r2SCAN predicts that HfV2H4 in I41/a, No. 88 has an average volume per atom of 8.1 Å^3/atom.
HSE06@PBE gives Ge2As2Te5 in P-3m1 (-0.8% biaxial strain in the (0001) plane) a calculated band gap of 0.50 eV.